Calculated properties

compound	symmetry	case	theory	remark	result	measured
diamond cubic silicon	-	neutral vacancy (V(Si)), 32-atom cell, μi = μi(pure element)	Stillinger-Weber (force field)	doubtful: the cell's symmetry or starting geometry may have kept it from a lower structure	E_f 4.34 eV	Si (Fd-3m): vacancy formation energy 3.6 eV (error 0.5 eV)
Mo3Se5Te	Cm	-	r2SCAN	-	calculated band-gap energy 0.96 eV	-